First-principles data

crystal & space group & method & remark & E_f [eV atom⁻¹] & observed \\
\hline
VB & Pnma, No. 62 & r2SCAN+SOC & - & -0.91 & VB (Cmcm): formation enthalpy -33.1 kcal/mol (298 K) \\
CsRb₂Ag₃Bi₂ & R3̄m, No. 166 & PBEsol+D3(BJ) & doubtful: it includes the strain energy of another functional's geometry & -0.17 & - \\
Rb₂Ga₂Se₃S & P1, No. 1 & r2SCAN-L & - & -1.09 & - \\
ZrVTe₄ & P2/m, No. 10 & r2SCAN+D3(BJ) & - & -0.72 & - \\
Ta₂NbAl₂ & P4/mbm, No. 127 & HSE06 & doubtful: it includes the strain energy of another functional's geometry & -0.31 & - \\
CdSnZnO₃ & P2₁/m, No. 11 & PBEsol & - & -1.23 & - \\
Ba₅V₅O₁₄ & P3̄m1, No. 164 & LDA & doubtful: it includes the strain energy of another functional's geometry & -3.14 & - \\
Bi₅Sb₃S₁₂ & Pm, No. 6 & TPSS & doubtful: it includes the strain energy of another functional's geometry & -0.35 & - \\
Mg₂La₂Sb₂N & I4/mmm, No. 139 & LDA & doubtful: it includes the strain energy of another functional's geometry & -1.06 & - \\
SrCa4MgO6 & C2/m & vdW-DF-cx & doubtful: it includes the strain energy of another functional's geometry & -3.15 & - \\
Nb₂VC₂ & C2/m, No. 12 & HSE06 & doubtful: it includes the strain energy of another functional's geometry & -0.69 & - \\
In₆NP₄As & R3, No. 146 & HSE06 & - & -0.21 & - \\
NaLiMnIBr₃ & P1, No. 1 & PBEsol & - & -1.20 & - \\
W₃PN₂ & P6̄2c, No. 190 & rSCAN & doubtful: it includes the strain energy of another functional's geometry & -0.02 & - \\
Ta₄RhCo & P4/mcc, No. 124 & optPBE-vdW & doubtful: it includes the strain energy of another functional's geometry & -0.26 & - \\
RbCrI3 & C2/m & PET-OMat-S (machine-learned potential) & - & -0.89 & - \\